Relaxed structures from a DFT study of Ru(CH2CHCH2)2(cod) adsorbed on Ru(0001) precovered with 7.5 NH per nm²

They can include metastable forms and reference structures, such as a clean host or a free molecule. Learned potentials proposed many of the starting structures, and made any amorphous part.

A slab (C14H34N12Ru101), relaxed in rev-vdW-DF2 with the first 50 atoms held:
161
Lattice="13.5531 0 0 -6.7765 11.7373 0 0 0 27.5" pbc="T T F"
Ru 0 1.565 6
Ru 2.711 1.565 6
Ru 5.421 1.565 6
Ru 8.132 1.565 6
Ru 10.842 1.565 6
Ru -1.355 3.912 6
Ru 1.355 3.912 6
Ru 4.066 3.912 6
Ru 6.777 3.912 6
Ru 9.487 3.912 6
Ru -2.711 6.26 6
Ru 0 6.26 6
Ru 2.711 6.26 6
Ru 5.421 6.26 6
Ru 8.132 6.26 6
Ru -4.066 8.607 6
Ru -1.355 8.607 6
Ru 1.355 8.607 6
Ru 4.066 8.607 6
Ru 6.776 8.607 6
Ru -5.421 10.955 6
Ru -2.711 10.955 6
Ru 0 10.955 6
Ru 2.711 10.955 6
Ru 5.421 10.955 6
Ru 1.355 0.782 8.138
Ru 4.066 0.782 8.138
Ru 6.777 0.782 8.138
Ru 9.487 0.782 8.138
Ru 12.198 0.782 8.138
Ru 0 3.13 8.138
Ru 2.711 3.13 8.138
Ru 5.421 3.13 8.138
Ru 8.132 3.13 8.138
Ru 10.843 3.13 8.138
Ru -1.355 5.477 8.138
Ru 1.355 5.477 8.138
Ru 4.066 5.477 8.138
Ru 6.777 5.477 8.138
Ru 9.487 5.477 8.138
Ru -2.711 7.825 8.138
Ru 0 7.825 8.138
Ru 2.711 7.825 8.138
Ru 5.421 7.825 8.138
Ru 8.132 7.825 8.138
Ru -4.066 10.172 8.138
Ru -1.355 10.172 8.138
Ru 1.355 10.172 8.138
Ru 4.066 10.172 8.138
Ru 6.777 10.172 8.138
Ru 5.404 1.582 10.237
Ru 10.874 1.555 10.23
Ru 4.068 3.92 10.237
Ru 8.112 6.246 10.227
Ru 0.015 6.266 10.242
Ru 5.427 6.253 10.25
Ru 1.355 8.589 10.236
Ru 4.06 8.613 10.231
Ru -2.689 10.962 10.23
Ru 5.41 10.968 10.233
Ru -0.023 1.538 10.283
Ru 2.739 1.552 10.301
Ru 8.145 1.563 10.281
Ru -1.36 3.917 10.281
Ru 1.363 3.917 10.266
Ru 6.754 3.929 10.312
Ru 9.504 3.906 10.288
Ru -2.714 6.248 10.283
Ru 2.715 6.252 10.298
Ru -4.073 8.604 10.28
Ru -1.316 8.594 10.27
Ru 6.792 8.608 10.295
Ru -5.416 10.949 10.274
Ru 0.007 10.951 10.288
Ru 2.714 10.955 10.295
Ru 1.363 0.859 12.339
Ru 0.075 3.071 12.327
Ru 8.077 3.163 12.343
Ru -2.648 7.84 12.324
Ru 2.614 3.099 12.408
Ru 1.367 5.445 12.378
Ru 5.351 7.808 12.361
Ru 2.741 7.87 12.366
Ru -1.399 10.125 12.364
Ru 4.146 10.123 12.362
Ru 4.067 0.742 12.488
Ru 6.854 0.773 12.463
Ru 9.428 0.766 12.458
Ru 12.227 0.785 12.489
Ru 5.431 3.108 12.458
Ru 10.849 3.192 12.455
Ru -1.409 5.447 12.47
Ru 9.542 5.437 12.459
Ru 4.04 5.502 12.462
Ru 6.8 5.477 12.489
Ru -0.013 7.858 12.502
Ru 8.163 7.891 12.477
Ru -4.094 10.13 12.47
Ru 6.834 10.143 12.482
Ru 1.363 10.229 12.479
N 3.963 3.888 13.632
N 5.481 1.548 13.693
N 10.807 1.609 13.654
N 0.019 6.195 13.653
N 5.393 6.329 13.688
N 8.21 6.274 13.681
N 1.434 8.632 13.68
N -2.702 10.854 13.701
N 5.433 10.891 13.693
N 8.142 0.006 13.8
N 10.839 4.687 13.798
N -5.405 9.398 13.799
H 5.489 1.529 14.72
H 10.787 1.625 14.68
H 4.002 3.866 14.658
H 0.047 6.192 14.678
H 5.409 6.325 14.715
H 8.219 6.288 14.707
H 1.454 8.619 14.706
H -2.719 10.845 14.728
H 5.408 10.863 14.72
H 8.127 0.017 14.826
H 10.825 4.676 14.824
H -5.396 9.438 14.825
H 0.941 0.807 14.98
H 0.423 3.197 15.229
H 2.719 1.109 15.271
H 12.722 1.224 15.64
C 1.766 0.794 15.705
C -0.091 3.133 16.199
C -0.841 1.962 16.448
H 2.918 3.791 16.398
H -1.247 4.954 16.351
H 0.482 5.13 16.663
C -0.381 4.468 16.846
C -5.004 11.624 16.793
H 10.761 1.175 16.917
H 6.409 11.236 16.99
H 3.836 1.659 17.217
H -4.046 11.329 17.237
C 11.473 1.907 17.336
H 10.947 2.875 17.31
C 2.64 3.45 17.398
Ru 1.074 1.818 17.541
C -6.189 11.332 17.507
C 3.185 2.24 17.879
H 2.34 4.241 18.085
C -0.622 4.354 18.363
H -6.107 10.767 18.438
H -1.696 4.228 18.575
C 11.8 1.505 18.789
H -0.334 5.299 18.849
H 11.72 0.411 18.888
C 0.166 3.212 18.993
C 2.681 1.632 19.058
C -0.359 1.917 19.207
H 3.043 0.632 19.312
H 11.052 1.93 19.487
H 0.94 3.543 19.692
H 2.405 2.239 19.922
H 0.042 1.349 20.053

A slab (C14H34N12Ru101), relaxed in rev-vdW-DF2 with the first 50 atoms held:
161
Lattice="13.5531 0 0 -6.7765 11.7373 0 0 0 27.5" pbc="T T F"
Ru 0 1.565 6
Ru 2.711 1.565 6
Ru 5.421 1.565 6
Ru 8.132 1.565 6
Ru 10.842 1.565 6
Ru -1.355 3.912 6
Ru 1.355 3.912 6
Ru 4.066 3.912 6
Ru 6.777 3.912 6
Ru 9.487 3.912 6
Ru -2.711 6.26 6
Ru 0 6.26 6
Ru 2.711 6.26 6
Ru 5.421 6.26 6
Ru 8.132 6.26 6
Ru -4.066 8.607 6
Ru -1.355 8.607 6
Ru 1.355 8.607 6
Ru 4.066 8.607 6
Ru 6.776 8.607 6
Ru -5.421 10.955 6
Ru -2.711 10.955 6
Ru 0 10.955 6
Ru 2.711 10.955 6
Ru 5.421 10.955 6
Ru 1.355 0.782 8.138
Ru 4.066 0.782 8.138
Ru 6.777 0.782 8.138
Ru 9.487 0.782 8.138
Ru 12.198 0.782 8.138
Ru 0 3.13 8.138
Ru 2.711 3.13 8.138
Ru 5.421 3.13 8.138
Ru 8.132 3.13 8.138
Ru 10.843 3.13 8.138
Ru -1.355 5.477 8.138
Ru 1.355 5.477 8.138
Ru 4.066 5.477 8.138
Ru 6.777 5.477 8.138
Ru 9.487 5.477 8.138
Ru -2.711 7.825 8.138
Ru 0 7.825 8.138
Ru 2.711 7.825 8.138
Ru 5.421 7.825 8.138
Ru 8.132 7.825 8.138
Ru -4.066 10.172 8.138
Ru -1.355 10.172 8.138
Ru 1.355 10.172 8.138
Ru 4.066 10.172 8.138
Ru 6.777 10.172 8.138
Ru 5.405 1.582 10.237
Ru 10.874 1.555 10.23
Ru 4.068 3.92 10.237
Ru 8.112 6.246 10.227
Ru 0.015 6.266 10.242
Ru 5.427 6.253 10.25
Ru 1.355 8.589 10.236
Ru 4.06 8.613 10.231
Ru -2.689 10.962 10.23
Ru 5.41 10.968 10.233
Ru -0.023 1.537 10.283
Ru 2.739 1.552 10.3
Ru 8.145 1.563 10.281
Ru -1.36 3.917 10.281
Ru 1.363 3.917 10.266
Ru 6.754 3.929 10.312
Ru 9.504 3.906 10.288
Ru -2.714 6.248 10.283
Ru 2.715 6.252 10.298
Ru -4.074 8.604 10.28
Ru -1.316 8.594 10.27
Ru 6.792 8.608 10.295
Ru -5.416 10.949 10.274
Ru 0.007 10.951 10.288
Ru 2.714 10.955 10.295
Ru 1.363 0.859 12.339
Ru 0.075 3.071 12.327
Ru 8.077 3.162 12.343
Ru -2.648 7.84 12.324
Ru 2.614 3.099 12.408
Ru 1.367 5.445 12.378
Ru 5.35 7.808 12.361
Ru 2.741 7.87 12.366
Ru -1.399 10.125 12.364
Ru 4.146 10.123 12.362
Ru 4.067 0.742 12.488
Ru 6.854 0.772 12.463
Ru 9.428 0.766 12.458
Ru 12.227 0.785 12.489
Ru 5.431 3.109 12.459
Ru 10.849 3.192 12.455
Ru -1.409 5.447 12.471
Ru 9.542 5.437 12.459
Ru 4.04 5.502 12.463
Ru 6.8 5.477 12.489
Ru -0.014 7.857 12.502
Ru 8.163 7.891 12.477
Ru -4.094 10.13 12.47
Ru 6.834 10.143 12.482
Ru 1.363 10.23 12.479
N 3.962 3.887 13.633
N 5.481 1.548 13.693
N 10.807 1.609 13.654
N 0.019 6.195 13.654
N 5.394 6.328 13.688
N 8.21 6.274 13.681
N 1.434 8.632 13.68
N -2.702 10.854 13.701
N 5.432 10.89 13.694
N 8.142 0.006 13.8
N 10.839 4.687 13.798
N -5.404 9.398 13.8
H 5.49 1.528 14.72
H 10.787 1.624 14.68
H 3.999 3.865 14.659
H 0.046 6.192 14.679
H 5.409 6.325 14.715
H 8.219 6.288 14.707
H 1.454 8.619 14.705
H -2.721 10.846 14.727
H 5.407 10.863 14.72
H 8.127 0.017 14.826
H 10.823 4.675 14.824
H -5.394 9.438 14.825
H 0.997 0.814 14.979
H 0.445 3.199 15.229
H 2.767 1.14 15.292
H 12.763 1.209 15.615
C 1.813 0.811 15.715
C -0.081 3.124 16.193
H -1.261 4.931 16.335
C -0.819 1.943 16.428
H 2.914 3.819 16.428
H 0.461 5.126 16.672
C -0.396 4.453 16.84
C -4.958 11.637 16.8
H 10.788 1.129 16.868
H 6.458 11.22 16.967
H 3.853 1.698 17.258
C 11.485 1.868 17.299
H 10.948 2.831 17.268
H -4.002 11.355 17.255
C 2.629 3.472 17.425
Ru 1.083 1.82 17.545
C -6.147 11.327 17.497
C 3.185 2.269 17.912
H 2.309 4.258 18.109
C -0.657 4.331 18.353
H -6.071 10.76 18.427
H -1.732 4.191 18.55
H 11.731 0.37 18.848
C 11.797 1.465 18.754
H -0.388 5.278 18.846
C 0.138 3.198 18.99
C 2.673 1.652 19.083
C -0.373 1.894 19.192
H 3.045 0.656 19.339
H 11.035 1.878 19.444
H 0.898 3.536 19.7
H 2.378 2.253 19.945
H 0.025 1.329 20.041

A slab (C14H34N12Ru101), relaxed in rev-vdW-DF2 with the first 50 atoms held:
161
Lattice="13.5531 0 0 -6.7765 11.7373 0 0 0 27.5" pbc="T T F"
Ru 0 1.565 6
Ru 2.711 1.565 6
Ru 5.421 1.565 6
Ru 8.132 1.565 6
Ru 10.842 1.565 6
Ru -1.355 3.912 6
Ru 1.355 3.912 6
Ru 4.066 3.912 6
Ru 6.777 3.912 6
Ru 9.487 3.912 6
Ru -2.711 6.26 6
Ru 0 6.26 6
Ru 2.711 6.26 6
Ru 5.421 6.26 6
Ru 8.132 6.26 6
Ru -4.066 8.607 6
Ru -1.355 8.607 6
Ru 1.355 8.607 6
Ru 4.066 8.607 6
Ru 6.776 8.607 6
Ru -5.421 10.955 6
Ru -2.711 10.955 6
Ru 0 10.955 6
Ru 2.711 10.955 6
Ru 5.421 10.955 6
Ru 1.355 0.782 8.138
Ru 4.066 0.782 8.138
Ru 6.777 0.782 8.138
Ru 9.487 0.782 8.138
Ru 12.198 0.782 8.138
Ru 0 3.13 8.138
Ru 2.711 3.13 8.138
Ru 5.421 3.13 8.138
Ru 8.132 3.13 8.138
Ru 10.843 3.13 8.138
Ru -1.355 5.477 8.138
Ru 1.355 5.477 8.138
Ru 4.066 5.477 8.138
Ru 6.777 5.477 8.138
Ru 9.487 5.477 8.138
Ru -2.711 7.825 8.138
Ru 0 7.825 8.138
Ru 2.711 7.825 8.138
Ru 5.421 7.825 8.138
Ru 8.132 7.825 8.138
Ru -4.066 10.172 8.138
Ru -1.355 10.172 8.138
Ru 1.355 10.172 8.138
Ru 4.066 10.172 8.138
Ru 6.777 10.172 8.138
Ru 10.859 1.547 10.238
Ru 5.42 1.57 10.232
Ru 1.358 3.923 10.239
Ru 4.072 3.907 10.232
Ru 5.44 6.249 10.247
Ru 8.117 6.248 10.229
Ru 0.027 6.273 10.237
Ru -2.686 10.975 10.243
Ru 5.409 10.968 10.243
Ru -0.028 1.544 10.283
Ru 2.732 1.55 10.284
Ru 8.139 1.558 10.284
Ru -1.348 3.908 10.283
Ru 6.775 3.932 10.294
Ru 9.506 3.916 10.29
Ru 2.696 6.249 10.288
Ru -2.716 6.256 10.287
Ru -4.072 8.607 10.286
Ru -1.348 8.604 10.26
Ru 1.339 8.605 10.273
Ru 4.07 8.614 10.251
Ru 6.764 8.591 10.323
Ru -5.421 10.944 10.283
Ru -0.013 10.958 10.291
Ru 2.728 10.962 10.295
Ru 1.363 0.819 12.328
Ru 2.714 3.143 12.337
Ru 8.104 3.129 12.323
Ru 1.354 10.224 12.34
Ru 6.876 0.757 12.419
Ru 9.402 0.757 12.412
Ru 0.052 3.086 12.365
Ru 5.412 3.145 12.365
Ru 4.091 5.427 12.354
Ru -2.672 7.844 12.37
Ru 2.672 7.833 12.362
Ru 4.068 0.818 12.458
Ru 12.209 0.82 12.475
Ru 10.848 3.197 12.459
Ru -1.413 5.443 12.478
Ru 6.778 5.45 12.476
Ru 9.554 5.448 12.455
Ru 1.401 5.454 12.489
Ru 0.043 7.831 12.487
Ru 5.357 7.789 12.495
Ru 8.161 7.894 12.476
Ru 4.044 10.138 12.45
Ru 6.846 10.141 12.468
Ru -4.128 10.154 12.457
Ru -1.333 10.162 12.473
N 5.529 1.626 13.636
N 10.743 1.596 13.64
N 1.406 3.803 13.681
N 0.023 6.235 13.678
N 5.366 6.161 13.702
N 8.19 6.262 13.659
N -1.355 8.59 13.697
N 3.938 8.588 13.708
N 5.456 10.947 13.652
N -2.757 10.979 13.659
N 10.841 4.693 13.806
N -5.405 9.399 13.811
H 5.563 1.606 14.661
H 10.735 1.594 14.667
H 1.418 3.785 14.707
H 0.007 6.225 14.705
H 5.348 6.166 14.728
H 8.188 6.275 14.686
H -1.342 8.589 14.724
H 3.932 8.576 14.734
H 5.404 10.879 14.676
H -2.752 10.957 14.686
H 10.834 4.691 14.831
H -5.392 9.439 14.837
H 0.817 0.972 14.888
H 2.491 1.694 15.096
H -0.398 3.08 15.423
C 1.681 1.118 15.552
H 12.603 0.814 15.728
C -0.734 2.801 16.429
C 2.015 0.17 16.548
H 2.129 4.314 16.537
C 12.462 1.446 16.609
H 6.861 10.932 16.846
H 3.052 0.118 16.901
H -2.354 4.162 16.872
H 3.573 2.409 17.038
H -0.732 4.843 17.046
H 10.867 0.096 17.124
C -1.329 3.934 17.233
C -5.757 11.252 17.308
Ru 0.891 1.772 17.53
C 1.976 3.788 17.483
C 11.385 0.96 17.572
H 10.611 1.737 17.687
C 2.846 2.722 17.795
H -5.445 10.665 18.175
H 1.518 4.386 18.27
C -1.357 3.638 18.745
C 11.957 0.557 18.945
C 2.61 1.888 18.918
H 5.421 11.22 18.938
H 3.239 1.001 19.037
H 11.23 3.193 19.031
C -0.219 2.726 19.183
C -0.338 1.321 19.296
H -1.292 4.586 19.302
H 11.197 0.694 19.74
H 2.258 2.313 19.861
H 0.499 3.207 19.853
H 0.291 0.827 20.044

A slab (C14H34N12Ru101), relaxed in rev-vdW-DF2 with the first 50 atoms held:
161
Lattice="13.5531 0 0 -6.7765 11.7373 0 0 0 27.5" pbc="T T F"
Ru 0 1.565 6
Ru 2.711 1.565 6
Ru 5.421 1.565 6
Ru 8.132 1.565 6
Ru 10.842 1.565 6
Ru -1.355 3.912 6
Ru 1.355 3.912 6
Ru 4.066 3.912 6
Ru 6.777 3.912 6
Ru 9.487 3.912 6
Ru -2.711 6.26 6
Ru 0 6.26 6
Ru 2.711 6.26 6
Ru 5.421 6.26 6
Ru 8.132 6.26 6
Ru -4.066 8.607 6
Ru -1.355 8.607 6
Ru 1.355 8.607 6
Ru 4.066 8.607 6
Ru 6.776 8.607 6
Ru -5.421 10.955 6
Ru -2.711 10.955 6
Ru 0 10.955 6
Ru 2.711 10.955 6
Ru 5.421 10.955 6
Ru 1.355 0.782 8.138
Ru 4.066 0.782 8.138
Ru 6.777 0.782 8.138
Ru 9.487 0.782 8.138
Ru 12.198 0.782 8.138
Ru 0 3.13 8.138
Ru 2.711 3.13 8.138
Ru 5.421 3.13 8.138
Ru 8.132 3.13 8.138
Ru 10.843 3.13 8.138
Ru -1.355 5.477 8.138
Ru 1.355 5.477 8.138
Ru 4.066 5.477 8.138
Ru 6.777 5.477 8.138
Ru 9.487 5.477 8.138
Ru -2.711 7.825 8.138
Ru 0 7.825 8.138
Ru 2.711 7.825 8.138
Ru 5.421 7.825 8.138
Ru 8.132 7.825 8.138
Ru -4.066 10.172 8.138
Ru -1.355 10.172 8.138
Ru 1.355 10.172 8.138
Ru 4.066 10.172 8.138
Ru 6.777 10.172 8.138
Ru 5.408 1.579 10.221
Ru 10.873 1.556 10.23
Ru 1.355 3.915 10.234
Ru 4.073 3.916 10.249
Ru 8.116 6.247 10.227
Ru 5.436 6.254 10.243
Ru -1.337 8.612 10.249
Ru 1.36 8.591 10.226
Ru 4.057 8.605 10.246
Ru -2.689 10.979 10.239
Ru 5.404 10.969 10.242
Ru -0.027 1.547 10.294
Ru 2.728 1.552 10.286
Ru 8.14 1.558 10.288
Ru -1.35 3.9 10.261
Ru 6.772 3.933 10.288
Ru 9.498 3.907 10.296
Ru -2.732 6.252 10.251
Ru 0.015 6.276 10.275
Ru 2.715 6.258 10.266
Ru -4.07 8.602 10.286
Ru 6.782 8.602 10.296
Ru -5.423 10.95 10.283
Ru -0.011 10.944 10.324
Ru 2.713 10.963 10.296
Ru 1.36 0.82 12.338
Ru 8.089 3.172 12.337
Ru -1.411 5.451 12.342
Ru -2.645 7.818 12.344
Ru 0.053 3.129 12.372
Ru 5.415 3.125 12.357
Ru 2.711 3.157 12.354
Ru 1.369 5.467 12.379
Ru 4.082 5.478 12.365
Ru 2.71 7.842 12.36
Ru 5.35 7.81 12.377
Ru 4.126 10.119 12.368
Ru 4.065 0.814 12.464
Ru 6.848 0.777 12.486
Ru 9.423 0.777 12.472
Ru 12.214 0.809 12.495
Ru 10.867 3.201 12.46
Ru 6.766 5.447 12.495
Ru 9.555 5.451 12.46
Ru 0.008 7.809 12.476
Ru 8.16 7.887 12.475
Ru -1.396 10.143 12.485
Ru 6.832 10.129 12.474
Ru -4.132 10.157 12.462
Ru 1.387 10.239 12.495
N 5.459 1.649 13.682
N 10.803 1.626 13.672
N 1.382 3.907 13.67
N 5.343 6.28 13.684
N 8.186 6.258 13.666
N -1.394 8.524 13.716
N 1.439 8.588 13.676
N 5.424 10.892 13.671
N -2.785 10.981 13.682
N 8.142 0.014 13.819
N -2.639 4.745 13.781
N -5.412 9.394 13.806
H 5.454 1.635 14.709
H 10.812 1.641 14.699
H 1.407 3.897 14.695
H 5.335 6.293 14.71
H 8.191 6.28 14.693
H -1.39 8.545 14.743
H 1.428 8.575 14.701
H 5.378 10.844 14.695
H -2.805 10.974 14.709
H 8.149 0.033 14.844
H -2.648 4.742 14.806
H -5.393 9.434 14.831
H 0.959 1.011 14.887
H 2.575 1.843 15.127
H -0.383 3.024 15.452
C 1.804 1.202 15.565
H 12.757 0.717 15.701
C -0.72 2.7 16.444
C 2.192 0.256 16.544
C 12.563 1.321 16.591
H 2.016 4.387 16.609
H 7.104 10.884 16.791
H 3.225 0.266 16.911
H 11.117 3.931 16.892
H 3.589 2.583 17.096
H -0.869 4.724 17.093
H 4.277 11.597 17.06
C -1.4 3.774 17.26
C -5.543 11.254 17.273
C 11.508 0.748 17.531
Ru 0.954 1.756 17.545
C 1.897 3.839 17.548
H 10.685 1.47 17.651
C 2.835 2.83 17.851
H -5.202 10.668 18.131
H 1.391 4.392 18.339
C -1.424 3.448 18.767
C 12.089 0.353 18.903
H 5.624 11.035 18.875
C 2.647 1.962 18.957
H 11.191 2.935 19.034
H 3.334 1.119 19.068
C -0.235 2.602 19.203
C -0.263 1.19 19.287
H -1.426 4.385 19.343
H 11.313 0.421 19.691
H 2.255 2.344 19.901
H 0.441 3.114 19.893
H 0.388 0.722 20.033

A slab (C14H34N12Ru101), relaxed in rev-vdW-DF2 with the first 50 atoms held:
161
Lattice="13.5531 0 0 -6.7765 11.7373 0 0 0 27.5" pbc="T T F"
Ru 0 1.565 6
Ru 2.711 1.565 6
Ru 5.421 1.565 6
Ru 8.132 1.565 6
Ru 10.842 1.565 6
Ru -1.355 3.912 6
Ru 1.355 3.912 6
Ru 4.066 3.912 6
Ru 6.777 3.912 6
Ru 9.487 3.912 6
Ru -2.711 6.26 6
Ru 0 6.26 6
Ru 2.711 6.26 6
Ru 5.421 6.26 6
Ru 8.132 6.26 6
Ru -4.066 8.607 6
Ru -1.355 8.607 6
Ru 1.355 8.607 6
Ru 4.066 8.607 6
Ru 6.776 8.607 6
Ru -5.421 10.955 6
Ru -2.711 10.955 6
Ru 0 10.955 6
Ru 2.711 10.955 6
Ru 5.421 10.955 6
Ru 1.355 0.782 8.138
Ru 4.066 0.782 8.138
Ru 6.777 0.782 8.138
Ru 9.487 0.782 8.138
Ru 12.198 0.782 8.138
Ru 0 3.13 8.138
Ru 2.711 3.13 8.138
Ru 5.421 3.13 8.138
Ru 8.132 3.13 8.138
Ru 10.843 3.13 8.138
Ru -1.355 5.477 8.138
Ru 1.355 5.477 8.138
Ru 4.066 5.477 8.138
Ru 6.777 5.477 8.138
Ru 9.487 5.477 8.138
Ru -2.711 7.825 8.138
Ru 0 7.825 8.138
Ru 2.711 7.825 8.138
Ru 5.421 7.825 8.138
Ru 8.132 7.825 8.138
Ru -4.066 10.172 8.138
Ru -1.355 10.172 8.138
Ru 1.355 10.172 8.138
Ru 4.066 10.172 8.138
Ru 6.777 10.172 8.138
Ru 5.407 1.579 10.222
Ru 10.872 1.557 10.229
Ru 1.356 3.915 10.237
Ru 8.116 6.247 10.226
Ru 5.435 6.254 10.242
Ru -1.338 8.613 10.249
Ru 1.36 8.592 10.224
Ru 4.059 8.607 10.249
Ru -2.69 10.98 10.242
Ru 5.402 10.969 10.244
Ru -0.024 1.548 10.288
Ru 2.727 1.552 10.286
Ru 8.14 1.557 10.288
Ru -1.351 3.901 10.262
Ru 4.071 3.916 10.251
Ru 6.772 3.932 10.285
Ru 9.498 3.908 10.296
Ru -2.732 6.252 10.251
Ru 0.016 6.275 10.274
Ru 2.714 6.259 10.266
Ru -4.071 8.603 10.287
Ru 6.78 8.6 10.297
Ru -5.423 10.949 10.283
Ru -0.013 10.945 10.324
Ru 2.716 10.962 10.297
Ru 1.358 0.821 12.33
Ru 8.09 3.171 12.336
Ru -1.412 5.453 12.341
Ru -2.647 7.819 12.343
Ru 0.052 3.125 12.376
Ru 5.415 3.125 12.355
Ru 2.71 3.153 12.367
Ru 1.37 5.465 12.379
Ru 4.08 5.475 12.362
Ru 2.708 7.845 12.361
Ru 5.35 7.808 12.383
Ru 4.127 10.122 12.379
Ru 4.057 0.817 12.476
Ru 6.848 0.778 12.487
Ru 9.423 0.776 12.47
Ru 12.217 0.825 12.487
Ru 10.865 3.201 12.464
Ru 6.772 5.444 12.485
Ru 9.555 5.453 12.46
Ru 0.002 7.809 12.468
Ru 8.157 7.887 12.475
Ru -1.398 10.145 12.486
Ru 6.832 10.132 12.472
Ru -4.133 10.159 12.47
Ru 1.385 10.243 12.488
N 10.802 1.622 13.676
N 5.46 1.651 13.682
N 1.376 3.905 13.676
N 5.354 6.26 13.673
N 8.184 6.258 13.666
N -1.394 8.524 13.715
N 1.424 8.595 13.665
N 5.435 10.921 13.66
N -2.784 10.982 13.692
N 8.143 0.014 13.817
N -2.639 4.746 13.782
N -5.418 9.391 13.808
H 5.446 1.647 14.708
H 10.788 1.615 14.703
H 1.399 3.904 14.701
H 5.336 6.237 14.699
H 8.183 6.276 14.693
H -1.387 8.541 14.742
H 1.365 8.597 14.689
H 5.403 10.918 14.686
H -2.781 10.97 14.719
H 8.164 0.022 14.842
H -2.649 4.742 14.807
H -5.416 9.411 14.833
H 2.007 6.552 15.234
H 4.018 7.702 15.441
H 2.9 9.551 15.692
H 5.513 8.966 15.774
C 2.349 6.539 16.283
C 3.728 7.177 16.358
H 2.419 5.473 16.551
H 0.866 8.092 16.638
C 3.088 10.065 16.636
C 5.488 9.539 16.706
H 5.795 6.826 16.871
C 4.41 10.422 16.986
H 2.268 10.682 17.015
H 6.473 9.793 17.112
C 4.756 6.675 17.189
C 1.337 7.258 17.189
H 4.516 4.558 17.531
H 0.506 6.579 17.468
H 4.573 11.271 17.657
C 4.553 5.497 18.118
Ru 4.034 8.561 18.062
C 1.989 7.823 18.432
H 2.444 5.093 18.546
H 5.438 5.417 18.769
H 1.414 8.613 18.927
C 3.29 5.639 18.993
C 2.893 7.091 19.239
H 5.825 10.302 19.321
H 6.616 7.987 19.371
C 5.587 8.187 19.679
C 5.142 9.527 19.682
H 3.468 10.888 19.701
C 3.771 9.848 19.851
H 3.471 5.156 19.966
H 2.935 7.38 20.293
H 5.157 7.451 20.358
H 3.156 9.304 20.571
